{"compound": "Zr3TaNb8", "space_group": "No. 160", "system": "-0.5% (10-10) biaxial strain", "method": "DFT-r2SCAN", "a [Å]": 5.526, "unit-cell edge length c [Å]": 26.91, "crystallographic density Dx [g/cm^3]": 8.436, "mean distance to the closest neighbouring atom [Å]": 2.878, "shortest center-to-vertex distance in the Zr coordination polyhedron [Å]": 3.152, "first-shell Zr bond distance (max.) [Å]": 3.403}
{"compound": "Sn3Zn2CdSe3Te3", "space_group": "No. 157", "method": "HSE12s", "calculated E_gap [eV]": 1.56}
{"compound": "HfZrV6Ge4", "space_group": "No. 38", "system": "+1.2% (001) biaxial strain", "method": "DFT-HSE06", "ΔE vs. the undeformed cell [meV per atom]": 4.366, "average of the two in-plane principal stresses (tension taken as positive) [GPa]": 3.798}
{"compound": "TaNbSi2", "space_group": "No. 166", "method": "DFT-r2SCAN", "heat of formation [eV/atom]": -0.14}
{"compound": "Ni2GeS4", "space_group": "No. 227", "system": "-1.5% (001) biaxial strain", "method": "optB88-vdW", "DOS within ~0.4 eV of EF [states/eV per atom]": 0.690}
{"compound": "Ca2Lu2O5", "space_group": "No. 123", "method": "MACE-MPA-0 (machine-learned potential)", "lowest zone-center optical phonon frequency (negative if imaginary) [cm-1]": -147.8}
{"compound": "ScCr4C4", "space_group": "No. 87", "system": "uniaxial [110] strain of +1%", "method": "vdW-DF-cx", "DOS within ~0.2 eV of EF [states/eV per atom]": 0.768}
{"compound": "AlAgF6", "space_group": "R-3", "system": "-3% uniaxial strain along [0001], other dimensions held", "method": "AM05", "ΔE vs. the undeformed cell [meV per atom]": 2.922, "axial stress under uniaxial loading (tensile positive) [GPa]": -2.708}
{"compound": "Mo2V2C3", "space_group": "No. 160", "system": "at 8 GPa", "method": "PET-OMAD-S (machine-learned potential)", "V/N [Å³ per atom]": 10.0}
{"compound": "Pb2MnNSb", "space_group": "No. 123", "system": "at the lattice parameters of Pb2CaNSb", "method": "DFT-PBEsol", "DOS within ~0.2 eV of EF [states/eV per atom]": 0.441, "spin polarization near EF [%]": -14.35, "max. atomic spin moment ms [Bohr magnetons]": 4.235}
{"compound": "Al2TaC2", "space_group": "No. 15", "method": "DFT-HSE06", "bulk elastic modulus [GPa]": 181}
{"compound": "FeBiO4", "space_group": "No. 88", "system": "at 6 GPa", "method": "DFT-r2SCAN", "DOS within ~0.4 eV of EF [states/eV per atom]": 0.215, "spin polarization near EF [%]": 40.60, "max. atomic spin moment ms [Bohr magnetons]": 2.749}